First-principles data

When tetragonal Ba₃TaTi₂O₉ in P4/mmm (uniaxial strain ε = +2% along [110]) is calculated with MACE-MPA-0 (machine-learned potential), the cell volume per atom is 13.8 Å^3/atom.